DFT results

According to r2SCAN meta-GGA, Ru solute atom in the Σ9 (221)/[1-10] symmetric tilt GB of face-centred cubic Ir (one solute atom per 0.89 nm²) (remark: not checked against measurements) has a free-surface segregation energy, ΔE_seg^FS, relative to substitutional solute in bulk Ir, for the lowest-energy site on either fracture surface (negative = segregation favored) of -0.13 eV.
According to r2SCAN meta-GGA, an excess Ir atom in non-crystalline GeSe (charge +1, mean over cells' lowest sites) (remark: this method missed its lab check; a learned potential made the glass) has a distance from Ir to its nearest neighbor of 2.38 Å.
According to DD-r²SCAN, the (V_Zn–Ag_Zn) defect complex in B4 zinc(II) oxide (net spin 0 μB at charge -1 and 1 μB at charge -2) (remark: a lower electronic state was found; such values missed their lab check) has a vertical emission energy for radiative capture of an electron by the defect in charge state -1 of 1.20 eV, a vertical electron photoionization energy of the defect in charge state -2 of 2.53 eV, a vertical emission energy for recombination of a valence band hole with the defect in charge state -2 of 0.82 eV and a vertical photoionization energy for hole emission from charge state -1 of 2.15 eV.
At the r²SCAN molecular dynamics level, the recoil ejection of Zn from the surface of unterminated amorphous InGaZnO4 (kick along the outward normal to the Zn atom, which has 3 Zn-O bonds to the surface and lies 1.55 Å below the highest atom, 1.16 nm² cell at 0 K, one trajectory after a recoil of 11.84 eV) (remark: a learned potential made the glass) shows a normal kinetic energy of the Zn atom at 8.98 fs of 11.17 eV, a normal kinetic energy of the Zn atom at 18.62 fs of 9.67 eV, a normal kinetic energy of the Zn atom at 27.28 fs of 8.03 eV, a normal kinetic energy of the Zn atom at 38.97 fs of 5.91 eV, a normal kinetic energy of the Zn atom at 52.67 fs of 4.30 eV and a normal kinetic energy of the Zn atom at 68.83 fs of 3.01 eV.